Task: estimate the optB88-vdW//rev-vdW-DF2 result for BF3/Ir(100) (remark: the same calculation in rev-vdW-DF2 missed its lab check on binding energies).
Answer: harmonic free energy of adsorption at 10 Pa and 200 °C 0.77 eV, harmonic free energy of adsorption at 10 Pa and 300 °C 0.97 eV and harmonic free energy of adsorption at 10 Pa and 400 °C 1.16 eV